Simulation summary

With PET-OMAD-S (machine-learned potential), we obtain for PtAg₃ (space group #221) ((111) biaxial strain, ε = -1%) a lowest optical phonon at the zone centre (negative if imaginary) of 116.8 cm⁻¹.
With HSE06 hybrid DFT, we obtain for K₄H₂ClBr (space group #10) ((001) biaxial strain, ε = +3%) a lowest optical phonon at the zone centre (negative if imaginary) of 50.37 cm⁻¹.
Calculations on Sc₂PBi (space group #194) (pressurized to 1.5 GPa) with MACE-MPA-0 (machine-learned potential) yield a lowest optical phonon at the zone centre (negative if imaginary) of 56.65 cm⁻¹.
Calculations on GeO₂ (space group #164) with HSE06+D3(BJ) yield a lowest optical phonon at the zone centre (negative if imaginary) of 444.6 cm⁻¹.
With r2SCAN meta-GGA, we obtain for SrNiZnAl₂ (space group #107) a lowest optical phonon at the zone centre (negative if imaginary) of 122.1 cm⁻¹.
Calculations on Li₂BaCaSb₂ (space group #164) with AM05 yield a lowest optical phonon at the zone centre (negative if imaginary) of 69.64 cm⁻¹.
Calculations on Cu₁₀InSn (space group #12) ((010) biaxial strain, ε = -1.6%) with r2SCAN meta-GGA yield a lowest optical phonon at the zone centre (negative if imaginary) of 40.00 cm⁻¹.
With Stillinger-Weber (force field), we obtain for Zn₆SSe₄Te (space group #156) a lowest optical phonon at the zone centre (negative if imaginary) of 36.40 cm⁻¹.
Calculations on Sc₂InS (space group #166) with HSE06 hybrid DFT yield a lowest optical phonon at the zone centre (negative if imaginary) of 104.9 cm⁻¹.
Calculations on stannite Cu₂ZnGeS₄ (under biaxial strain of -1.5% in the (001) plane, other dimensions fixed) with r2SCAN meta-GGA yield a lowest optical phonon at the zone centre (negative if imaginary) of 81.18 cm⁻¹.
With rVV10, we obtain for alpha-oxygen (O) a lowest optical phonon at the zone centre (negative if imaginary) of 21.10 cm⁻¹.
Calculations on BaZrO₃ (space group #20) (keeping the BaTiO₃ lattice) with DFT (PBEsol) yield a lowest optical phonon at the zone centre (negative if imaginary) of -101.4 cm⁻¹, a mean electronic relative permittivity of 4.929 and a long-wavelength refractive index (mean over directions) of 2.220. Experiment gives unstrained BaZrO3 (Pm-3m) an electronic permittivity of 4.